First-principles data

| Compound | System | Theory | Remark | C_Q (e²qQ/h) of ⁷¹Ga [MHz] |
|---|---|---|---|---|
| amorphous In-Ga-O with In:Ga = 1:5 | Ga atom (bonded to 4 O; 3.43 Å from the defect) at an O vacancy (charge 0; the missing O was bonded to 3 Ga; nearest metals Ga at 1.7 Å, Ga at 2.2 Å, Ga at 2.2 Å, Ga at 3.4 Å and Ga at 3.5 Å) | LAK on r2SCAN geometries | such values missed their lab check; a learned potential made the glass; includes a lasting rearrangement of the glass; the sign means little, as η is near 1 | -13.6 |